RuBeSi in P3212, temperature: 300 by Boltzmann equation in PET-MAD, on a structure that the potential relaxed and DFT didn't -> share of the lattice thermal conductivity that is tunnelling between modes at 300 K by the Boltzmann equation in a learned potential 1.22 %, share of the heat-carrying phonons' scattering that is by four-phonon collisions at 300 K by the Boltzmann equation in a learned potential 2.6 %, free path beyond which half of the heat is carried at 300 K by the Boltzmann equation in a learned potential 51.0 nm, lattice thermal conductivity along a at 300 K by the Boltzmann equation in a learned potential 16.11 W/(m K), lattice thermal conductivity along b at 300 K by the Boltzmann equation in a learned potential 16.11 W/(m K), lattice thermal conductivity along c at 300 K by the Boltzmann equation in a learned potential 17.48 W/(m K)
InGa5N6 in P-4m2, temperature: 300 by Boltzmann equation in PET-MAD, on a structure that the potential relaxed and DFT didn't -> share of the lattice thermal conductivity that is tunnelling between modes at 300 K by the Boltzmann equation in a learned potential 0.16 %, share of the heat-carrying phonons' scattering that is by four-phonon collisions at 300 K by the Boltzmann equation in a learned potential 4.7 %, free path beyond which half of the heat is carried at 300 K by the Boltzmann equation in a learned potential 148.3 nm, lattice thermal conductivity along a at 300 K by the Boltzmann equation in a learned potential 112.62 W/(m K), lattice thermal conductivity along b at 300 K by the Boltzmann equation in a learned potential 112.62 W/(m K), lattice thermal conductivity along c at 300 K by the Boltzmann equation in a learned potential 61.50 W/(m K)
CsMgSb in P4/nmm, temperature: 300 by Boltzmann equation in PET-MAD, on a structure that the potential relaxed and DFT didn't -> share of the lattice thermal conductivity that is tunnelling between modes at 300 K by the Boltzmann equation in a learned potential 2.13 %, share of the heat-carrying phonons' scattering that is by four-phonon collisions at 300 K by the Boltzmann equation in a learned potential 11.6 %, free path beyond which half of the heat is carried at 300 K by the Boltzmann equation in a learned potential 25.8 nm, lattice thermal conductivity along a at 300 K by the Boltzmann equation in a learned potential 2.80 W/(m K), lattice thermal conductivity along b at 300 K by the Boltzmann equation in a learned potential 2.80 W/(m K), lattice thermal conductivity along c at 300 K by the Boltzmann equation in a learned potential 0.98 W/(m K)
SrLaY3Ge3O13 in P63, temperature: 300 by Boltzmann equation in PET-MAD, on a structure that the potential relaxed and DFT didn't -> share of the lattice thermal conductivity that is tunnelling between modes at 300 K by the Boltzmann equation in a learned potential 35.08 %, share of the heat-carrying phonons' scattering that is by four-phonon collisions at 300 K by the Boltzmann equation in a learned potential 5.9 %, free path beyond which half of the heat is carried at 300 K by the Boltzmann equation in a learned potential 13.1 nm, lattice thermal conductivity along a at 300 K by the Boltzmann equation in a learned potential 1.35 W/(m K), lattice thermal conductivity along b at 300 K by the Boltzmann equation in a learned potential 1.35 W/(m K), lattice thermal conductivity along c at 300 K by the Boltzmann equation in a learned potential 2.15 W/(m K)
CdNiO3 in R-3, temperature: 300 by Boltzmann equation in PET-MAD, on a structure that the potential relaxed and DFT didn't -> share of the lattice thermal conductivity that is tunnelling between modes at 300 K by the Boltzmann equation in a learned potential 2.97 %, share of the heat-carrying phonons' scattering that is by four-phonon collisions at 300 K by the Boltzmann equation in a learned potential 7.2 %, free path beyond which half of the heat is carried at 300 K by the Boltzmann equation in a learned potential 43.7 nm, lattice thermal conductivity along a at 300 K by the Boltzmann equation in a learned potential 8.23 W/(m K), lattice thermal conductivity along b at 300 K by the Boltzmann equation in a learned potential 8.23 W/(m K), lattice thermal conductivity along c at 300 K by the Boltzmann equation in a learned potential 6.63 W/(m K)
BePd4S5 in I-4m2, temperature: 300 by Boltzmann equation in PET-MAD, on a structure that the potential relaxed and DFT didn't -> share of the lattice thermal conductivity that is tunnelling between modes at 300 K by the Boltzmann equation in a learned potential 0.00 %, share of the heat-carrying phonons' scattering that is by four-phonon collisions at 300 K by the Boltzmann equation in a learned potential 7.0 %, free path beyond which half of the heat is carried at 300 K by the Boltzmann equation in a learned potential 108.2 nm, lattice thermal conductivity along a at 300 K by the Boltzmann equation in a learned potential 36.71 W/(m K), lattice thermal conductivity along b at 300 K by the Boltzmann equation in a learned potential 36.71 W/(m K), lattice thermal conductivity along c at 300 K by the Boltzmann equation in a learned potential 12.48 W/(m K)
cubic yttrium oxyfluoride in F-43m, temperature: 300 by Boltzmann equation in PET-MAD, on a structure that the potential relaxed and DFT didn't -> share of the lattice thermal conductivity that is tunnelling between modes at 300 K by the Boltzmann equation in a learned potential 4.00 %, share of the heat-carrying phonons' scattering that is by four-phonon collisions at 300 K by the Boltzmann equation in a learned potential 7.0 %, free path beyond which half of the heat is carried at 300 K by the Boltzmann equation in a learned potential 18.9 nm, lattice thermal conductivity along a at 300 K by the Boltzmann equation in a learned potential 11.70 W/(m K), lattice thermal conductivity along b at 300 K by the Boltzmann equation in a learned potential 11.70 W/(m K), lattice thermal conductivity along c at 300 K by the Boltzmann equation in a learned potential 11.70 W/(m K)
LiScSn in F-43m, temperature: 300, grain: 50 by Boltzmann equation in PET-MAD, on a structure that the potential relaxed and DFT didn't -> share of the lattice thermal conductivity that is tunnelling between modes at 300 K by the Boltzmann equation in a learned potential 0.14 %, share of the heat-carrying phonons' scattering that is by four-phonon collisions at 300 K by the Boltzmann equation in a learned potential 34.7 %, free path beyond which half of the heat is carried at 300 K by the Boltzmann equation in a learned potential 2465.3 nm, lattice thermal conductivity along a at 300 K by the Boltzmann equation in a learned potential 36.66 W/(m K), lattice thermal conductivity along b at 300 K by the Boltzmann equation in a learned potential 36.66 W/(m K), lattice thermal conductivity along c at 300 K by the Boltzmann equation in a learned potential 36.66 W/(m K)
GaCrF6 in P312, temperature: 300 by Boltzmann equation in PET-OMat, on a structure that the potential relaxed and DFT didn't -> share of the lattice thermal conductivity that is tunnelling between modes at 300 K by the Boltzmann equation in a learned potential 2.67 %, share of the heat-carrying phonons' scattering that is by four-phonon collisions at 300 K by the Boltzmann equation in a learned potential 6.1 %, free path beyond which half of the heat is carried at 300 K by the Boltzmann equation in a learned potential 37.6 nm, lattice thermal conductivity along a at 300 K by the Boltzmann equation in a learned potential 9.56 W/(m K), lattice thermal conductivity along b at 300 K by the Boltzmann equation in a learned potential 9.56 W/(m K), lattice thermal conductivity along c at 300 K by the Boltzmann equation in a learned potential 14.88 W/(m K)
Y4Rh3PtSbTe3 in R3m, temperature: 300 by Boltzmann equation in PET-MAD, on a structure that the potential relaxed and DFT didn't -> share of the lattice thermal conductivity that is tunnelling between modes at 300 K by the Boltzmann equation in a learned potential 8.13 %, share of the heat-carrying phonons' scattering that is by four-phonon collisions at 300 K by the Boltzmann equation in a learned potential 7.5 %, free path beyond which half of the heat is carried at 300 K by the Boltzmann equation in a learned potential 19.9 nm, lattice thermal conductivity along a at 300 K by the Boltzmann equation in a learned potential 1.93 W/(m K), lattice thermal conductivity along b at 300 K by the Boltzmann equation in a learned potential 1.93 W/(m K), lattice thermal conductivity along c at 300 K by the Boltzmann equation in a learned potential 2.36 W/(m K)
GeSiO4 in Cmmm, temperature: 300 by Boltzmann equation in PET-MAD, on a structure that the potential relaxed and DFT didn't -> share of the lattice thermal conductivity that is tunnelling between modes at 300 K by the Boltzmann equation in a learned potential 0.60 %, share of the heat-carrying phonons' scattering that is by four-phonon collisions at 300 K by the Boltzmann equation in a learned potential 2.2 %, free path beyond which half of the heat is carried at 300 K by the Boltzmann equation in a learned potential 59.5 nm, lattice thermal conductivity along a at 300 K by the Boltzmann equation in a learned potential 36.60 W/(m K), lattice thermal conductivity along b at 300 K by the Boltzmann equation in a learned potential 47.98 W/(m K), lattice thermal conductivity along c at 300 K by the Boltzmann equation in a learned potential 63.33 W/(m K)
LaZnGa2AlP4O in R3m, temperature: 300 by Boltzmann equation in PET-MAD, on a structure that the potential relaxed and DFT didn't -> share of the lattice thermal conductivity that is tunnelling between modes at 300 K by the Boltzmann equation in a learned potential 0.97 %, share of the heat-carrying phonons' scattering that is by four-phonon collisions at 300 K by the Boltzmann equation in a learned potential 5.9 %, free path beyond which half of the heat is carried at 300 K by the Boltzmann equation in a learned potential 99.8 nm, lattice thermal conductivity along a at 300 K by the Boltzmann equation in a learned potential 15.14 W/(m K), lattice thermal conductivity along b at 300 K by the Boltzmann equation in a learned potential 15.14 W/(m K), lattice thermal conductivity along c at 300 K by the Boltzmann equation in a learned potential 7.29 W/(m K)
YScCSe in R3m, temperature: 300 by Boltzmann equation in PET-MAD, on a structure that the potential relaxed and DFT didn't -> share of the lattice thermal conductivity that is tunnelling between modes at 300 K by the Boltzmann equation in a learned potential 1.45 %, share of the heat-carrying phonons' scattering that is by four-phonon collisions at 300 K by the Boltzmann equation in a learned potential 6.1 %, free path beyond which half of the heat is carried at 300 K by the Boltzmann equation in a learned potential 21.2 nm, lattice thermal conductivity along a at 300 K by the Boltzmann equation in a learned potential 7.13 W/(m K), lattice thermal conductivity along b at 300 K by the Boltzmann equation in a learned potential 7.13 W/(m K), lattice thermal conductivity along c at 300 K by the Boltzmann equation in a learned potential 8.22 W/(m K)
Sn2GeRuS4 in P1, temperature: 300 by Boltzmann equation in PET-MAD, on a structure that the potential relaxed and DFT didn't -> share of the lattice thermal conductivity that is tunnelling between modes at 300 K by the Boltzmann equation in a learned potential 1.00 %, share of the heat-carrying phonons' scattering that is by four-phonon collisions at 300 K by the Boltzmann equation in a learned potential 3.0 %, free path beyond which half of the heat is carried at 300 K by the Boltzmann equation in a learned potential 112.1 nm, lattice thermal conductivity along a at 300 K by the Boltzmann equation in a learned potential 9.78 W/(m K), lattice thermal conductivity along b at 300 K by the Boltzmann equation in a learned potential 8.05 W/(m K), lattice thermal conductivity along c at 300 K by the Boltzmann equation in a learned potential 9.18 W/(m K)
K2HgZn2SiTe6 in C2/c, temperature: 300 by Boltzmann equation in PET-MAD, on a structure that the potential relaxed and DFT didn't -> share of the lattice thermal conductivity that is tunnelling between modes at 300 K by the Boltzmann equation in a learned potential 47.00 %, share of the heat-carrying phonons' scattering that is by four-phonon collisions at 300 K by the Boltzmann equation in a learned potential 20.5 %, free path beyond which half of the heat is carried at 300 K by the Boltzmann equation in a learned potential 17.1 nm, lattice thermal conductivity along a at 300 K by the Boltzmann equation in a learned potential 0.35 W/(m K), lattice thermal conductivity along b at 300 K by the Boltzmann equation in a learned potential 0.35 W/(m K), lattice thermal conductivity along c at 300 K by the Boltzmann equation in a learned potential 0.21 W/(m K)
Mg3NiO4 in P4/mmm, temperature: 300, grain: 20 by Boltzmann equation in PET-OMat, on a structure that the potential relaxed and DFT didn't -> share of the lattice thermal conductivity that is tunnelling between modes at 300 K by the Boltzmann equation in a learned potential 2.04 %, share of the heat-carrying phonons' scattering that is by four-phonon collisions at 300 K by the Boltzmann equation in a learned potential 6.7 %, free path beyond which half of the heat is carried at 300 K by the Boltzmann equation in a learned potential 77.4 nm, lattice thermal conductivity along a at 300 K by the Boltzmann equation in a learned potential 26.00 W/(m K), lattice thermal conductivity along b at 300 K by the Boltzmann equation in a learned potential 26.00 W/(m K), lattice thermal conductivity along c at 300 K by the Boltzmann equation in a learned potential 22.96 W/(m K)